r²SCAN gives Li$_3$CuU$_2$S$_6$ [P$\bar{1}$] a cell volume per atom of 20.5 A^3/atom.